formula; space group; functional; density of states within about 0.2 eV of the Fermi level [states/eV per atom]
Hf2TaSe4Te2; C2/m, no. 12; HSE06+D3(BJ); 0.223